reaction Co(EtCp)2* → Co(cyclo[C(CHCH3)CHCHCHCH])(EtCp)* + H* on Al/Co-terminated CoAl(110) / RPBE//rev-vdW-DF2 (remark: the reactant is unbound in this method, so this means little) / Ea from the adsorbed reactant 0.77 eV
otherwise hydrogen-covered silicon (001)-(2×1) surface with SB steps in the rebonded configuration, reaction BH3(g) → BH2* + H* (dissociative adsorption) at the two atoms of the upper terrace's last dimer (bare Si and bare Si), 4.73 nm² supercell / HSE06-D3(BJ)//r2SCAN+rVV10 (remark: not checked against measurements) / pre-reaction adsorption energy, negative when bound -2.21 eV / reaction energy from separated reactants to product -2.14 eV
Ru(0001) (clean surface), tetrakis(dimethylamido)molybdenum adsorbed, surface cell area 1.01 nm² / transition-state theory on rev-vdW-DF2//r2SCAN+rVV10 (remark: this method missed its lab check on desorption; crowded by its periodic images) / Arrhenius activation energy of molecular desorption at 250 °C 3.71 eV / log10(k_des/s⁻¹) for molecular desorption at 150 °C -21.3 / log10(k_des/s⁻¹) for molecular desorption at 250 °C -12.9 / log10(k_des/s⁻¹) for molecular desorption at 350 °C -7.2 / log10(k_des/s⁻¹) for molecular desorption at 450 °C -3.0
nitrogen incorporated in place of oxygen in an amorphous In-Ga-O network (In-to-Ga ratio of 1 to 1), at an O site originally bonded to Ga at 1.82 Å, In at 2.03 Å, Ga at 2.11 Å / DD-PBE0 (remark: a learned potential made the glass; not checked against measurements, and a related check on crystals missed; one site in one model; includes a lasting rearrangement of the glass) / Ec − ε(1+/1-) 1.16 eV / ε(1+/1-) − Ev 2.55 eV
*CH₂C → *CHC + *H on NiSi₂(111) (Si-terminated) / r2SCAN+rVV10//rev-vdW-DF2 (remark: not checked against measurements) / reaction energy for separately adsorbed reactants and products 0.55 eV
the reaction H2* + Cl* → HCl* + H* on Al/Ir-terminated IrAl(110) / optB88-vdW//rev-vdW-DF2 (remark: the same calculation in rev-vdW-DF2 missed its lab check; only an estimate, as no saddle converged) / barrier height from the separately adsorbed reactants 1.41 eV
aluminum nitride (AlN), aluminum-site tin, charge state -1 / PBEsol (partly with r2SCAN force constants) + T-matrix (remark: not checked against measurements; the defect's scattering is probably a little low; a weak resonance can come from the cell's size) / phonon frequency at the scattering resonance 2.3 THz
α-quartz SiO2(0001) with 9.7 geminal silanols per nm², etch step (*O)SiF3 + HCl(g) → *OH + SiClF3(g) (HCl breaking the last Si-O back bond; once the site has reacted with 1 HF), 1.44 nm² cell / transition-state theory on rev-vdW-DF2//r2SCAN+rVV10 (remark: r2SCAN+rVV10 missed its lab check on barriers) / common logarithm of the reaction frequency per free site in s⁻¹ at 25 °C, gas supplied at 1 Torr -22.1 / common logarithm of the reaction frequency per free site in s⁻¹ at 250 °C, gas supplied at 1 Torr -11.7 / common logarithm of the reaction frequency per free site in s⁻¹ at 600 °C, gas supplied at 1 Torr -6.1 / log10 k (k in s⁻¹) at 25 °C, starting from the adsorbed state -15.8 / log10 k (k in s⁻¹) at 250 °C, starting from the adsorbed state -3.8
bond scission of adsorbed CH₂CH that gives CH₂* and CH* on the Si-terminated (10-12) surface of NbSi₂ / r2SCAN+rVV10//rev-vdW-DF2 (remark: the same calculation in rev-vdW-DF2 missed its lab check; the barrier may be far too high, as the path may not begin at the reactant's lowest pose) / Ea from the adsorbed reactant 0.93 eV
initially bare Cu(110), after adsorbing 1.4 Cl per nm², removal of one surface atom as Cu(g), 0.72 nm² cell / RPBE//r2SCAN+rVV10 (remark: not checked against measurements; an upper bound) / ΔE_removal at the most favorable site found, with any ligands drawn from the surface 3.34 eV
amorphous Si₃N₄ with surface densities of 4.3 NH₂ and 4.3 NH per nm², reaction N-H* + Hf(MeCp)2Me(OMe) → N-Hf(MeCp)2(OMe)* + CH4 (Hf(MeCp)2Me(OMe) = methoxo(methyl)bis(methylcyclopentadienyl)hafnium) at a full inhibitor layer of acetic acid (bound by AcOH + NH2* → C2H3O2* + NH3; 4.3 per nm²), less one molecule per cell,, 10 Pa gas pressure, 1.16 nm² cell / transition-state theory on rev-vdW-DF2//r2SCAN+rVV10 (remark: not checked against measurements; a spectator ligand has slipped on or left its metal; its edge-sharing tetrahedra may be unusually reactive; one patch of a glass that a learned potential made; the slab has a lower form; with estimated vibrations) / Arrhenius activation energy of the reaction from the adsorbed state at 250 °C 2.12 eV / log10 of the forward rate constant from the adsorbed state (s⁻¹) at 250 °C -10.2 / log10 of the back-reaction rate constant in s⁻¹ at 250 °C -6.5 / log10 of the fraction of impinging molecules that react at 250 °C -20.9
an O vacancy near the interface of SiO2 on 4H-SiC(1-100), 2.6 Å into the amorphous SiO2 from interface 2, at a site bonded to 2 Si / TASK (remark: one site in one model; the same calculation in HSE06 missed its lab check) / effective correlation energy U for defect charge q = +1 -0.64 eV
Mn-decorated Σ3 (112)[1-10] coherent twin boundary of bcc Mo, substitutional at Mo site, 8.22 solute atoms/nm² / PBEsol + Landauer transport (remark: the same calculation in r2SCAN missed its lab check on pure metals' clean boundaries; the solute changed the boundary's structure; the functionals differ widely on the added resistance; what a magnetic solute adds depends strongly on the functional; may not be converged) / solute-induced increase in specific grain boundary resistance 0.13 fΩ m² / area-normalized resistance 0.778 fΩ m² / average reflection probability R 49.2 % / Landauer–Büttiker conductance per unit area 0.6315 ×10¹⁵ S/m²
gas-phase reaction MoOF4 + cyclo[NHSiH2NHSiH2] → MoO(cyclo[NSiH2NHSiH2])F3 + HF, second reactant: a molecular model of a silazane ring of two Si; surface modeled: silicon nitride / transition-state theory with Eckart tunneling on CCSD(T)//ωB97X-D3(BJ) (ωB97X-V for some structures) (remark: not checked against measurements; a structure keeps a stray imaginary mode; its basis overbinds saddles with such heavy atoms, so the barrier is probably too low) / common logarithm of the high-pressure limiting rate coefficient in cm³ molecule⁻¹ s⁻¹ at 100 °C -15.9 / common logarithm of the high-pressure limiting rate coefficient in cm³ molecule⁻¹ s⁻¹ at 200 °C -15.7 / common logarithm of the high-pressure limiting rate coefficient in cm³ molecule⁻¹ s⁻¹ at 300 °C -15.5 / common logarithm of the high-pressure limiting rate coefficient in cm³ molecule⁻¹ s⁻¹ at 400 °C -15.4
abstraction reaction Nb(CH₃O)₅ + H → Nb(CH₃O)₄(HCHO) + H₂ in the gas phase / PBE0-D3(BJ)//ωB97X-D3(BJ) (remark: the same calculation in ωB97M-V missed its lab check on activation energies) / 298 K activation enthalpy for the doublet channel measured from the separated-reactant asymptote 5.7 kJ mol⁻¹
(101)-oriented anatase-phase TiO₂ with HCl adsorbed on its previously bare surface at an areal density of 7.8 nm⁻², 1.16 nm² supercell / r2SCAN+rVV10 / mean Bader charge before modification of surface O bonded to 1 H of the added atoms -1.04 e / mean Bader charge of surface O bonded to 1 added H, after modification -1.24 e / starting mean length of the surviving O–Ti back bonds at surface O to which 1 added H will be bonded 1.829 Å / mean bond distance from surface O carrying 1 added H to its back-bonded Ti neighbours, intact bonds, after modification 1.981 Å
non-crystalline silicon oxycarbide containing 9 atom % C but no H (simulation cell Si₄₂C₁₀O₆₄), one H2 molecule, at one cell's lowest site, centred 3 Å from the nearest atom of the undisturbed glass, closest contacts H to O 2.71 Å and H to O 2.80 Å / rev-vdW-DF2 on r2SCAN+rVV10 geometries (remark: not checked against measurements; the glass is a bond-switching model) / incorporation energy relative to the isolated gas species (negative if bound) -0.14 eV
an α-In2Se3-type monolayer of Ga2Se3, at +2% biaxial strain, relaxed from a polar start, fourfold metal below and sixfold above / r2SCAN+rVV10 (remark: not checked against measurements; another form is lower than the polar one) / min. Ga-Se bond length (Ga CN 4) 2.33 Å / longest Ga–Se bond length (4-fold coordinated Ga) 2.48 Å / min. Ga-Se bond length (Ga CN 6) 2.53 Å / longest Ga–Se bond length (6-fold coordinated Ga) 2.73 Å
reaction Ni(CH2CHCH2)Cp(g) + 2 SiH3Cl(g) → NiSi(s) + 8/5 CpH(g) + SiCl2(g) + 16/5 H2(g) / ωB97M(2) with measured sublimation enthalpies and rev-vdW-DF2's formation energy of the solid (remark: the same calculation in ωB97M-V missed its lab check) / enthalpy change of the reaction at 298 K 1.35 eV
β phase of the clean GaAs(001)-c(4×4) surface, reaction Zn(CH3)2(g) → ZnCH3* + CH3* (dissociative adsorption) at the two atoms of one dimer (bare As and bare As), site: central dimer of a block, cell area: 1.28 nm² / RPBE//r2SCAN+rVV10 (remark: not checked against measurements; other bonds change too) / reaction energy from separated reactants to product -0.09 eV
the aqueous cleavage of the Si-O bond of Si(NH2)3-OSiH3 (a cluster model of silicon oxynitride) by OH⁻, 3 further explicit waters, etchant at 1 mol/L, associative path / LC-ωPBE-D3(BJ)/SMD//B3LYP-D4 (remark: this method missed its lab check) / G(reactant complex) − G(separated reactants) at 25 °C 34.9 kJ mol⁻¹ / ΔG at 25 °C from the separated reactants to the first transition state (Si–O bond formation with hydrogen transfer) 72.1 kJ mol⁻¹ / Gibbs free energy of the intermediate (adduct) relative to the separated reactants at 25 °C 26.1 kJ mol⁻¹ / ΔG(isolated reactants → transition state 2) for cleavage of the Si–O bond at 25 °C 52.6 kJ mol⁻¹ / free energy of the product complex with respect to the isolated reactants at 25 °C -6.1 kJ mol⁻¹
wurtzite GaN with Gd on 8.33% of the cation sites, (0001) film at 0% biaxial strain, one quasi-random Ga44Gd4N48 cell, lowest unconstrained path found for polarization reversal in 48 formula units / DFT-LDA (remark: not checked against measurements) / polarisation switching barrier 100.8 meV per formula unit
Br–Cs pair (neutral atoms, isolated), state: lowest found, energy reference: free atoms / scalar-relativistic r2SCAN (remark: not checked against measurements) / interatomic potential energy U(r) at r = 2.2 Å 0.349 eV / interatomic potential energy U(r) at r = 2.4 Å -2.149 eV / interatomic potential energy U(r) at r = 2.6 Å -3.434 eV
second transition state in the aqueous cleavage of the Ge-F bond of Ge(OH)3-F by HCl, 3 further explicit waters, etchant at 1 mol/L, its parts already together, associative path; at this point: Ge-F breaks and H transfer / B3LYP-D4/C-PCM / Ge–F(leaving group) distance 2.328 Å / imag. freq. (abs. value) 159 cm⁻¹
wurtzite-type ZnO, -3% biaxial strain in the (0001) plane of the film / DFT (PBEsol) (remark: not checked against measurements) / static dielectric constant perpendicular to c at fixed strain 9.67 / ε∥(0) for E ∥ c at fixed strain 10.27
bare TiN(100), bis(ethylcyclopentadienyl)ruthenium adsorbed on a full inhibitor layer of aniline (bound by aniline → C6H6N* + ½ H2; 4.5 per nm²), less one molecule per cell,, 1.78 nm² cell / transition-state theory on r2SCAN+rVV10 (remark: not checked against measurements; its electronic state is in doubt; with estimated vibrations) / Arrhenius activation energy of molecular desorption at 250 °C 0.74 eV / log10 of the pre-exponential for desorption of the adsorbed molecule without reaction, in s⁻¹, at 250 °C 18.2 / log10(k_des/s⁻¹) for molecular desorption at 150 °C 9.5 / log10(k_des/s⁻¹) for molecular desorption at 250 °C 11.2 / log10(k_des/s⁻¹) for molecular desorption at 350 °C 12.3
gas-phase reaction SiCl3OCH(CH2N(CH3)2)(CH3) → SiCl3OC(CH2)(CH3) + HN(CH3)2 / CCSD(T)//PBE0-D3(BJ) (remark: not checked against measurements) / enthalpy of reaction at 298 K 80.5 kJ mol⁻¹
Cl-passivated Si(100)-2×1 surface (one Cl per dimer atom) relative to amorphous SiO₂ with 4.1 OH groups per nm², initial uptake of (tert-butyl)phosphine with no inhibitor, precursor pressure of 10 Pa / transition-state theory on HSE06-D3(BJ)//r2SCAN+rVV10 (no better than guessing on published processes) (remark: r2SCAN+rVV10 missed its lab check on sticking probabilities; first steps on ideal surfaces, not a film's selectivity; one patch of a glass that a learned potential made; the limits are for a further step that takes 1 s or no time; the slab has a lower form; this approach missed its lab check on selectivity; uptake on Cl-terminated Si is rough; uptake on SiO2 may be too low) / lower bound on log10 of the uptake rate on chlorine-terminated silicon relative to SiO₂ at 400 °C 6.9 / lower bound on log10 of the uptake rate on chlorine-terminated silicon relative to SiO₂ at 500 °C 6.0 / lower bound on log10 of the uptake rate on chlorine-terminated silicon relative to SiO₂ at 600 °C 5.3 / upper bound on log₁₀[r_uptake(Cl-terminated Si)/r_uptake(SiO₂)] at T = 400 °C 9.3 / upper bound on log₁₀[r_uptake(Cl-terminated Si)/r_uptake(SiO₂)] at T = 500 °C 8.1 / upper bound on log₁₀[r_uptake(Cl-terminated Si)/r_uptake(SiO₂)] at T = 600 °C 7.1
the gas-phase reaction Ru(CH2CHCHCH2)(PhEt) → Ru(CH2CHCHCH2) + PhEt, PhEt: ethylbenzene / a collision-limit estimate on r2SCAN-D4//PBE0-D3(BJ) with Lindemann falloff (remark: not checked against measurements) / log10(k_max / s⁻¹) at 300 °C in 100 Pa N₂, with k_max an upper bound on the rate constant -8.4
ferroelectric t-PbTiO₃(001) (P4mm) between (001)-oriented iridium plates with no voltage across them, 17 cation planes thick, ending in PbO, fcc Ir strained to fit the film, abrupt single-domain model / RPBE on r2SCAN+rVV10 geometries (remark: the same calculation in HSE06 missed its lab check) / Schottky barrier for electrons ΦBn (P away from the contact) 0.68 eV / electron barrier Φe at the interface with positive bound polarization charge 0.85 eV / hole Schottky barrier height with polarization pointing away from the interface 1.11 eV / EF − EV at the interface that the polarisation points towards 0.95 eV
conversion of adsorbed Ir(C₂H₅)Cl₂ and adsorbed hydrogen into adsorbed IrCl₂ and adsorbed C₂H₆ on Ir(111) / harmonic transition-state theory on rev-vdW-DF2 (remark: this method missed its lab check on barriers) / log10 of the forward reaction rate per site in s⁻¹ at unit coverages and 200 °C 5.6 / log10 of the forward reaction rate per site in s⁻¹ at unit coverages and 300 °C 6.9 / log10 of the forward reaction rate per site in s⁻¹ at unit coverages and 400 °C 7.8
isolated S atom on a suspended pristine bilayer of hexagonal SiO₂, TS geometry for crossing the membrane / r2SCAN+rVV10 (remark: within the noise) / harmonic wavenumber of the guest with the sheet held still (3rd highest mode, negative if imaginary) -64 cm-1